{"compound": "rhombohedral In2Ga5P5Sb2", "space_group": "R3m", "method": "r²SCAN", "volume per atom [Å³/atom]": 24.2}
{"compound": "Al3PO7", "space_group": "R3m", "method": "r²SCAN", "volume per atom [Å³/atom]": 10.1}
{"compound": "trigonal SnGePb4", "space_group": "P3m1", "method": "PET-OMAD-S (machine-learned potential)", "volume per atom [Å³/atom]": 36.9}
{"compound": "tetragonal Ti2FeIr2CuGa2", "space_group": "P-4m2", "method": "BEEF-vdW", "volume per atom [Å³/atom]": 14.1}